Compound & Space group & Theory & Remark & Result \\
\hline
Sc5TaN6 & C2/m & DFT-r2SCAN & - & density 6.10 g/cm³; energy above competing phases 8 meV/atom; cohesive energy 6.81 eV/atom; states at Fermi level 0.19 per eV per atom \\
(116)-oriented Zn$_{2}$Mn surface & I4$_{1}$/amd, tetragonal & DFT-r2SCAN & on (116), O next to Mn, H to Mn and Zn & barrier to splitting adsorbed H2O in r2SCAN 0.81 eV; barrier to splitting gaseous H2O in r2SCAN 0.35 eV; transition-state energy for splitting H2O in r2SCAN 0.353 eV \\
inverse Heusler GaCoFe$_{2}$ & - & DFT-r2SCAN & - & surface energy of the lowest termination of the easiest face 1.40 J/m² \\
MgAg$_{2}$GeTe$_{4}$ & I$\bar{4}$, tetragonal & DFT-HSE06 & - & calculated least direct gap 1.15 eV; density 5.32 g/cm³; energy above competing phases -4 meV/atom \\